Calculated properties

monoclinic HfO₂, complex of a carbon-on-oxygen substitution and a calcium-on-hafnium substitution, charge -1, spin 1/2, on the O site with 3 Hf at a mean 2.08 Å, about C1 symmetry, nucleus: O with 3 Hf at 2.04 to 2.14 Å, 2.72 Å from the atom with the most spin by PBEsol on HSE06 geometries (remark: the sign means little, as η is near 1) => ¹⁷O quadrupolar coupling constant CQ -0.55 MHz